- a-InGaZnO4 (6.9 OH/nm²), reaction O-GaCl2* + H2O → O-GaCl(OH)* + HCl (co-reactant's ligand exchange; following O-H* + GaCl3 → O-GaCl2* + HCl; the grafted Ga is bonded to one O and one OH of the surface), 1.16 nm² supercell: transition-state theory on r2SCAN+rVV10 (remark: this method missed its lab check on barriers; one patch of a glass that a learned potential made; the barrier may be largely the molecule's release from another site; the products lie above the transition state) common logarithm of the reaction rate in s⁻¹ per open site under 1 Torr of reactant gas at 200 °C 0.7, common logarithm of the reaction rate in s⁻¹ per open site under 1 Torr of reactant gas at 300 °C 1.0, common logarithm of the reaction rate in s⁻¹ per open site under 1 Torr of reactant gas at 400 °C 1.2, base-10 logarithm of the forward reaction rate constant (s⁻¹) from the adsorbed complex at 100 °C -1.1, base-10 logarithm of the forward reaction rate constant (s⁻¹) from the adsorbed complex at 200 °C 2.0, base-10 logarithm of the forward reaction rate constant (s⁻¹) from the adsorbed complex at 300 °C 4.0
- Al7BN8 in No. 8, Be substitutional on B, ordered alloy, at the chemical-potential limit that minimizes the defect formation energy, μ_Be = -1.33 eV and μ_B = -1.72 eV referenced to the elements: r2SCAN with HSE06 band edges + a polaron self-interaction correction (remark: the host itself is unstable; the chemical potentials are unsure; not checked against measurements) E_f(q = 0, EF = E_VBM) 0.06 eV
- [Si(OH)3(BH3)]⁻ + CH3C(O)OOH → [Si(OH)3(OBH3)]⁻ + CH3COOH (in water), non-ionized species at 1 mol·L⁻¹ in pure water, solvent not modeled explicitly: r2SCAN-D4/SMD//B3LYP-D4 (remark: checked against only a few measurements) ΔG_rxn at 25 °C -473.6 kJ/mol
- gas-phase reaction ZnClBr → ZnCl + Br: a collision-limit estimate on r2SCAN-D4//PBE0-D3(BJ) (remark: not checked against measurements) maximum possible log10 k∞ at 200 °C, k∞ in s⁻¹ -24.7, maximum possible log10 k∞ at 300 °C, k∞ in s⁻¹ -17.5, maximum possible log10 k∞ at 400 °C, k∞ in s⁻¹ -12.5
- gaseous SnBr4, name: tin tetrabromide: ωB97X-D3(BJ) E_ZPE 0.095 eV, ω_min (harmonic) 60 1/cm, maximum harmonic vibrational wavenumber 303 1/cm
- the gas-phase reaction Ta(iBu)Cl4 → TaCl4 + iBu: r2SCAN-D4//PBE0-D3(BJ) reaction enthalpy for bond cleavage at 298 K 203.8 kJ/mol
- gas-phase reaction SiH2Cl2 + H2O → SiH2Cl(OH) + HCl: PBE0-D3(BJ) (remark: not checked against measurements; the barrier from the reactants' complex may be much higher) ΔH^‡ at 298 K for one step, referenced to isolated reactants 49.8 kJ/mol, entropy of activation at 298 K and 1 bar (elementary step, from separated reactants) -147 J/(mol K)
- SiF(a) → F(a) + Si(a) dissociation step on the Si-terminated (112) facet of tetragonal WSi2: optB88-vdW//rev-vdW-DF2 (remark: the same calculation in rev-vdW-DF2 missed its lab check; the surface itself rearranges) barrier height from the adsorbed reactant to the transition state 0.68 eV
- silanol-terminated SiO2 (α-cristobalite, (101) face) with 4.9 single ≡Si–OH sites per nm², surface O atom (bonded to H and Si, and to Zr of the adsorbate; level with the adsorbate-free surface's top heavy atom) beside intact adsorbed ZrI4, adsorption density 0.61 nm⁻²: PBEsol ΔSCF on r2SCAN+rVV10 geometries (remark: its lab check passed, but had no case like this) EB(O 1s) (adsorbate-free surface E_vac = 0, calibrated to one experimental line) 538.88 eV, O 1s core-level shift with respect to the substrate line 0.93 eV
- ZnTe in F-43m, Na on Zn's site: HSE06 (remark: spin-orbit coupling matters here, and is left out; may be too deep; not checked against measurements) (0/1−) level relative to the valence band maximum 0.25 eV, (0/1−) level's depth below the conduction band minimum 2.08 eV [measured: ZnTe (F-43m): defect level above the valence band 62.8 meV (for Na, acceptor)]
- H-covered 4H-SiC(11-20), neutral B atom on Si's site, 1.07 nm² cell: HSE06-D3(BJ)//r2SCAN+rVV10 (remark: r2SCAN+rVV10 missed its lab check; includes a rearrangement of the surface; its electronic state is in doubt; may include the trapping of the dopant's carrier) segregation energy from the fifth atomic layer to the second atomic layer (negative if favourable) -0.48 eV
- gas-phase dissociative ionization e⁻ + iPrNH2 → CH3CH(CH2)NH2 + H⁺ + 2 e⁻, parent molecule: isopropylamine: CCSD(T)//ωB97X-D3(BJ) thermochemical threshold at 0 K 17.94 eV
- Ga2O3 in the amorphous phase, O atom (bonded to 3 Ga; 2.85 Å from the defect) at an O vacancy (charge 0; the missing O was bonded to 3 Ga; nearest metals Ga at 1.5 Å, Ga at 1.7 Å, Ga at 2.2 Å, Ga at 3.3 Å and Ga at 3.5 Å): HSE06 on r2SCAN geometries (remark: such values missed their lab check; a learned potential made the glass) NQCC C_Q for ¹⁷O 4.43 MHz
- amorphous Si3N4 substrate (NH2 density 4.3/nm², NH density 4.3/nm²) after HCl-eliminating chemisorption of the WCl5 precursor on N-H* to give N-WCl4*, H2 adsorbed, 1.16 nm² supercell: transition-state theory on HSE06-D3(BJ)//r2SCAN+rVV10 (remark: not checked against measurements; one patch of a glass that a learned potential made; the slab has a lower form) log10 of the molecular desorption rate constant in s⁻¹ at 450 °C 13.1
- cubic boron arsenide, Li diffusing interstitially, path: the lowest for long-range travel, charge +1: PBEsol (remark: not checked against measurements) lowest principal component of the activation elastic dipole tensor, transition state minus the orientation average of the ground state (positive if the crystal expands) -2.1 eV, intermediate principal component of the activation elastic dipole, saddle point minus orientation-averaged ground state (positive if it expands the crystal) 4.5 eV, maximum eigenvalue of the elastic dipole difference P_saddle − ⟨Pgs⟩, with ⟨ ⟩ the average over orientations (positive = expansive) 4.5 eV
- Si46N32C26H28 model of a-SiCN:H at 21 at% H, reaction Si-C + NH3 → Si-NH2 + H-C of one molecule with one Si-C bond, at one 1.96 Å Si–C bond selected for a low transition-state energy, attacked Si coordinated by 1 H and 3 C, leaving C by 4 Si at 87°, 99° and 117° to that bond: rev-vdW-DF2 on r2SCAN+rVV10 geometries (remark: not checked against measurements; the glass is a bond-switching model; this glass's gap and easiest reactions may be those of defects) reactant complex energy with respect to the isolated molecule and the empty glass -0.26 eV
- otherwise H-covered Si(001)-2×1, reaction GeCl4(g) → GeCl3* + Cl* (dissociative adsorption) at the two atoms of one dimer (bare Si and bare Si), 2.36 nm² cell: r2SCAN+rVV10 (remark: not checked against measurements) adsorption energy prior to reaction, negative for binding -0.40 eV, ΔE_rxn from the separated reactants to the product -3.30 eV
- bare Ir(111), surface Ir atom (bonded to H and 9 Ir; level with the adsorbate-free surface's top heavy atom; one of 2 alike) beside reacted SiH(NMe2)3 (split into C6H18N3Si (on Ir) and H (on Ir)), coverage 0.98 per nm²: r2SCAN ΔSCF on r2SCAN+rVV10 geometries (remark: its lab check passed, but had no case like this; other products may be lower) Ir 4f7/2 XPS peak position on a Fermi-referenced binding-energy scale calibrated with one measured line 60.32 eV, Ir 4f7/2 core-level shift with respect to the substrate line -0.48 eV, initial-state term of ΔEB(Ir 4f7/2) relative to the substrate line -0.49 eV, Ir 4f7/2 core-level shift from the substrate line (final-state part only) 0.01 eV
- POF2⁺ + F + 2e⁻ channel in electron ionization of gaseous POF3: r2SCAN-D4//ωB97X-D3(BJ) (remark: not checked against measurements) thermochemical threshold at 0 K 16.03 eV
- NdAlO3 perovskite, R-3c structure at its equilibrium lattice parameters: r2SCAN+rVV10 (remark: not checked against measurements; functionals give different space groups) Al effective coordination number 6, max. Al displacement from ideal site 0.00 Å, max. O displacement from ideal site 0.25 Å
- gallium arsenide in No. 216, 90° Shockley partial dislocation, Burgers vector 1/6⟨112⟩, line along ⟨110⟩, glide plane (111), core structure: glide set, with the double-period reconstruction, dipole array with cores 20 Å apart: HSE06 on r2SCAN geometries (remark: this method missed its lab check) E_HOMO − E_VBM(bulk) over both dislocation cores, with bulk Eg = 1.36 eV 0.24 eV, E_LUMO − E_VBM(bulk), lowest over both cores (bulk Eg = 1.36 eV) 1.20 eV
- Y_Hf + V_O complex at the (100)-plane 180° domain wall in Pca2₁ orthorhombic Hf0.5Zr0.5O2, one defect pair of net charge +1 per 51 Å² of wall, located at (0, 0, 0) and (0.25, -0.25, 0.25) of the non-polar parent cell, 3-coordinate oxygen site, cation species alternating plane by plane along c, tetragonal pattern conserved, polar layers in registry, oxygen remaining in its tetrahedral cation cage during wall motion: LDA on r2SCAN+rVV10 geometries (remark: not checked against measurements; depends on the cell's width) ΔE‡ for motion of the undefected domain wall, same area of wall 0.293 eV
- Sn2F4(s), molecules joined by long bonds, space group C2/c, 4 formula units per primitive cell: rev-vdW-DF2 crystal density 4.849 g/cc, length of the unique-axis lattice vector 4.932 Å, lowest non-acoustic phonon frequency at the Gamma point 35 1/cm
- amorphous In-Zn-O with In:Zn = 1:5, O atom (bonded to 1 In and 3 Zn; 3.86 Å from the defect) at an O vacancy holding two H (charge +2; as one H on metal and a hydroxyl; the missing O was bonded to 3 In; nearest metals In at 2.1 Å, In at 2.2 Å, In at 2.9 Å, Zn at 3.5 Å and In at 3.6 Å): HSE06 on r2SCAN geometries (remark: such values missed their lab check; a learned potential made the glass) NQCC C_Q for ¹⁷O 1.57 MHz
- In-Ga-Zn oxide (amorphous, 3:1:2 metal atomic ratio), O atom (bonded to 2 Ga and 2 Zn; 3.57 Å from the defect) at an O vacancy holding two H (charge 0; as two H on metals; the missing O was bonded to 2 In, 1 Ga and 1 Zn; nearest metals In at 2.1 Å, In at 2.1 Å, Ga at 2.3 Å, Zn at 2.8 Å and Ga at 3.3 Å): r2SCAN (remark: not checked against measurements; a learned potential made the glass; includes a lasting rearrangement of the glass; with the core hole its sign may differ) initial-state O 1s core-level binding energy shift relative to the O average in the defect-free film 0.61 eV, initial-state oxygen 1s core-electron binding energy minus that of the same atom without the defect 0.17 eV
- elementary step BH3* + * → BH2* + H* on W(110): harmonic transition-state theory on rev-vdW-DF2 (remark: this method missed its lab check on barriers) log10 of the forward rate constant in s⁻¹ at 200 °C 10.0, log10 of the forward rate constant in s⁻¹ at 300 °C 10.7, log10 of the forward rate constant in s⁻¹ at 400 °C 11.2, log10 of the reverse reaction rate per site in s⁻¹ at unit coverages and 300 °C 7.6, log10 of the probability of reaction per surface impingement from the gas at 300 °C 0.0
- *SiCl2I → *SiCl2 + *I on t-MoSi2(112) (tetragonal phase, Si-terminated): RPBE//rev-vdW-DF2 (remark: not checked against measurements) reaction energy at infinite separation of the adsorbed species -0.26 eV
- In DB (neighbors: 2 P, 1 O) near the Al2O3/InP(001) interface (In-terminated InP), 0.5 Å into the InP from interface 1, the upper cation-terminated (001) face of InP against Al2O3, total charge 0, reaction: In• + H2 → In-H + H: HISS (remark: one path at one site in one model; the released atom ends up bonded, not free; not checked against measurements) ETS − EIS 1.20 eV
- gas-phase dissociation SiF3(Me-amd) → SiF2(Me-amd) + F, Me-amd: N,N'-dimethylacetamidinato: ωB97M-V//ωB97X-D3(BJ) (remark: not checked against measurements) BDE at 0 K 6.96 eV
- fragmentation of surface-bound Al(N(CH3)2)(acac) into Al(N(CH3)2) and acetylacetonate adsorbates on RhAl(110) terminated by aluminum and rhodium, acac: acetylacetonate: harmonic transition-state theory on rev-vdW-DF2 (remark: this method missed its lab check on barriers; DFT didn't follow the whole path) log10 of the forward rate constant in s⁻¹ at 200 °C -1.5, log10 of the forward rate constant in s⁻¹ at 300 °C 1.3, log10 of the forward rate constant in s⁻¹ at 400 °C 3.3, log10 of the reverse reaction rate per site in s⁻¹ at unit coverages and 300 °C 11.0
- In(acac)3 adsorbed on bare bixbyite In2O3(111), non-dissociative adsorption, θ = 0.56 nm⁻²: r2SCAN+rVV10 (remark: partly dissociated, with a bond stretched by over 18%) surface distortion energy 0.58 eV, adsorbate contribution to the deformation energy 2.30 eV, adsorbate-slab interaction energy, excluding deformation energies -6.18 eV, adsorption energy contribution from nonlocal vdW correlation -1.31 eV
- m-hafnia, defect pair of a Nb substitutional on Hf and a vacancy on the O sublattice, oxygen site having 4 hafnium neighbours, mean distance 2.20 Å, excess of spin-up over spin-down worth 1 μB at charge -2 and 2 μB at charge -3, charge -3 relaxed to a metastable form: HISS mass-weighted structural difference ΔQ = (Σ mi ΔR_i²)^½ between charge states -2 and -3 2.61 amu^½ Å, largest atomic displacement between the -2 and -3 charge states 0.19 Å